We ran rev-vdW-DF2//r²SCAN+rVV10 on the reaction N-H* + TiBr4 → N-TiBr3* + HBr (first ligand exchange) on TiN(111) with a full monolayer of NH in the next-layer N positions (lateral cell area of 0.93 nm²) (remark: r2SCAN+rVV10 missed its lab check on barriers; a higher saddle may lie on the way; a lower path may exist) and found that its energy barrier measured from the adsorbed state is 1.02 eV, its TS energy vs. separated reactants is 0.07 eV and its reverse activation energy from an intermediate is 1.04 eV.
When the etch step (*O)3SiF + Cl(g) → (*O)2SiClF + *O• (Cl• breaking the Si-O back bond, from the Si side) on a-SiO2 with 4.1 F/nm² (site with one Si atom initially bonded to one F (1.56 Å) and three O (1.61, 1.62, 1.63 Å), 1.45 nm² surface cell) is calculated with RPBE//r²SCAN+rVV10 (remark: r2SCAN+rVV10 missed its lab check on barriers; one patch of a glass that a learned potential made; one site of one small amorphous model; semilocal DFT tends to lower or remove radicals' barriers; the surface is metastable, as it has a lower form), the energy barrier from the adsorbed state is 0.75 eV, the transition-state energy relative to the final state, ETS − EFS is 0.44 eV and the Ea,overall (largest rise from any state to a later one) is 1.01 eV.
We ran r²SCAN+rVV10 on the reaction Si-O + HCl → Si-Cl + H-O of one molecule with one Si-O bond in vitreous Hf2Si2O5N2 (reaction at the bond whose TS lies lowest of those examined) (remark: barely checked against measurements; a learned potential made the glass; probably about 0.2 eV too low, to judge by coupled cluster on molecules; the search is unsure in glasses with a metal; the molecule may have easier ways to react; the attacked bond doesn't fully break; a higher saddle may lie on the way; includes the molecule's move from another atom, where it may react more easily) and found that its reaction barrier measured from the molecule's most stable state beside the bond is 0.39 eV.
We ran rev-vdW-DF2//r²SCAN+rVV10 on the reaction Si-H* + SiH3Me → Si-SiH2Me* + H2 (ligand exchange on a hydrogen-ended surface) on H/Si(100)-(2×1) with one H at each end of every dimer (lateral cell size 1.18 nm²) (remark: not checked against measurements; a lower path may exist) and found that its reaction barrier with respect to the adsorbed initial state is 2.34 eV, its energy of the transition state with respect to the infinitely separated reactants is 2.08 eV and its overall barrier height including desorption, max(Ej − Ei) over all states i and later states j is 2.34 eV.
When the ligand transfer F* + SiBr4 → Br* + SiFBr3, which hands Br to a top Zr atom (originally bonded to 6 F) on β-ZrF4(-111) (1.80 nm² cell) is calculated with ωB97M-V//r²SCAN+rVV10 (remark: r2SCAN+rVV10 missed its lab check on barriers), the energy barrier from the adsorbed state is 0.96 eV, the ETS relative to the separated reactants is 0.42 eV, the reverse barrier from the adsorbed products is 1.21 eV and the highest overall barrier between any state and a later state, with the desorption step counted is 0.96 eV.
We ran r²SCAN+rVV10 on the reaction Si-O + H2 → Si-H + H-O of one molecule with one Si-O bond in vitreous MgSiO3 (at one 1.62 Å bond selected for low product energy, attacked Si coordinated by 4 O, leaving O by 1 Si and 2 Mg, its other bonds at 91° and 170° to the breaking bond) (remark: barely checked against measurements; a learned potential made the glass; other bonds change too; probably about 0.2 eV too low, to judge by coupled cluster on molecules; the search is unsure in glasses with a metal; includes the molecule's move from another atom, where it may react more easily) and found that its reaction barrier measured from the molecule's most stable state beside the bond is 1.98 eV.
We ran HSE06-D3(BJ)//r²SCAN+rVV10 on the reaction Si2H6(g) + H* → SiH3* + SiH4(g) (exchange with a surface group; the molecule's Si atom bonds to the surface group's H atom, and the rest of the molecule stays on the surface) at a surface P atom on (001)-oriented GaP (2×2 surface, H-covered) (one H atom on each surface dimer, 1.18 nm² cell) (remark: not checked against measurements) and found that its reaction barrier with respect to the adsorbed initial state is 1.86 eV, its energy of the transition state with respect to the infinitely separated reactants is 1.19 eV, its reverse barrier from the adsorbed products is 1.27 eV and its overall barrier height including desorption, max(Ej − Ei) over all states i and later states j is 1.86 eV.
When the etch step (*N)2(*NH)Si(NH2) + H2O(g) → (*N)2(*NH)Si(OH) + NH3(g) (H2O replacing NH2) on a-Si3N4 surface model with 4.3 NH2 sites and 4.3 NH sites per nm² (Si site with initial Si-N bond lengths of 1.71, 1.71, 1.81 and 1.85 Å, cleavage of the 1.71 Å bond, 1.16 nm² surface cell) is calculated with r²SCAN+rVV10 (remark: this method missed its lab check on barriers; its edge-sharing tetrahedra may be unusually reactive; one patch of a glass that a learned potential made; one site of one small amorphous model; other bonds change too; the surface is metastable, as it has a lower form), the activation energy Ea with respect to the adsorbed reactant state is 1.63 eV.
When the reaction H2 → H* + H* (dissociative adsorption) on bare monoclinic WO3(001) (lateral cell area of 1.08 nm²) is calculated with r²SCAN+rVV10 (remark: this method missed its lab check on barriers), the energy barrier measured from the adsorbed state is 1.00 eV, the TS energy vs. separated reactants is 0.82 eV, the reverse barrier height Eb,rev is 0.02 eV and the Ea,overall (largest energy increase from any state to a later one) is 1.00 eV.
When the etch step (*Ge)Ge(OH)3 + H2O(g) → *GeH + Ge(OH)4(g) (H2O breaking the last Ge-Ge back bond; once the site has reacted with 2 H2O) on Ge(100)-(2×1), with one H on each dimer atom (1.28 nm² cell) is calculated with HSE06-D3(BJ)//r²SCAN+rVV10 with a ωB97M-V cluster correction (remark: r2SCAN+rVV10 missed its lab check on barriers), the activation energy Ea with respect to the adsorbed reactant state is 1.72 eV and the ETS (relative to separated reactants) is 1.29 eV.
When the etch step *Zr + *NH2 + HF(g) → *Zr-F + NH3(g) (HF turning NH2 into NH3; once the site has reacted with 2 HF) on ZrN (100) surface, no adsorbates (A = 1.36 nm² per surface cell) is calculated with r²SCAN+rVV10 (remark: not checked against measurements), the energy barrier from the adsorbed state is 0.35 eV, the ETS relative to the separated reactants is -0.60 eV and the reverse barrier from the adsorbed products is 1.58 eV.
We ran r²SCAN on r²SCAN+rVV10 geometries on the reaction Al-O + H2 → Al-H + H-O of one molecule with one Al-O bond in amorphous Zr2Al2O7 (at one 1.73 Å bond picked as typical, with the attacked Al bonded to 4 O, and the leaving O to 2 Al and 1 Zr at angles of 117° and 130° to the bond) (remark: barely checked against measurements; a learned potential made the glass; other bonds change too; probably about 0.2 eV too low, to judge by coupled cluster on molecules; the search is unsure in glasses with a metal; includes the molecule's move from another atom, where it may react more easily; the attacked bond doesn't fully break) and found that its reaction barrier measured from the molecule's most stable state beside the bond is 0.97 eV.
When the reaction Be (adatom) + Ga (top layer) → Be (top layer) + Ga (adatom) (an adatom's exchange into the top layer) on clean GaP(110) surface (lateral cell area of 1.25 nm²) is calculated with RPBE//r²SCAN+rVV10 (remark: not checked against measurements), the activation energy barrier (Ea) is 0.39 eV and the reverse barrier height Eb,rev is 1.73 eV.
We ran r²SCAN+rVV10 on the reaction O-H* + Si2Cl6 → O-Si(SiCl3)Cl2* + HCl (first ligand exchange; SiCl3 = trichlorosilyl) on α-Al2O3(0001), chlorinated, with terminal Cl and bridging OH coverages of 5.1 and 5.1 nm⁻² (lateral cell size 1.37 nm²) (remark: this method missed its lab check on barriers) and found that its reaction barrier with respect to the adsorbed initial state is 3.01 eV, its energy of the transition state with respect to the infinitely separated reactants is 2.70 eV, its reverse barrier from the adsorbed products is 0.74 eV and its overall barrier height including desorption, max(Ej − Ei) over all states i and later states j is 3.01 eV.
We ran r²SCAN+rVV10 on the reaction NH2* → NH* + H* (decomposition of an adsorbed fragment; the group's H moves to a surface Si atom that is bonded to its site) at the two atoms of one dimer (Si-NH2 and bare Si) on otherwise H-covered 3C-SiC(001)-2×1 (lateral cell area of 1.52 nm²) (remark: this method missed its lab check on barriers; the reference surface relaxed to a lower form) and found that its activation energy barrier (Ea) is 2.47 eV.
When the reaction NMe2* + H* → HNMe2 (ligand's removal by adsorbed hydrogen; following HNMe2 → NMe2* + H*) on pristine Pt(111) surface (lateral cell area of 1.07 nm²) is calculated with r²SCAN+rVV10 (remark: not checked against measurements; its electronic state is in doubt), the activation energy barrier (Ea) is 0.62 eV, the reverse barrier from the adsorbed products is 1.27 eV and the energetic span δE, max(Ej − Ei) with state j after state i, desorption included is 1.70 eV.